DFT results

PtSn2S2Se4 (Cm), 2D sheet, 2-layer stack by HSE06@PBE -> theoretical band gap E_g 1.3 eV